[optB88-vdW//rev-vdW-DF2] RuCp adsorbed on Ru(10-11) (remark: the same calculation in rev-vdW-DF2 missed its lab check): E_f [reference phases: Ru(s), CH4(g), H2(g)] = 4.25 eV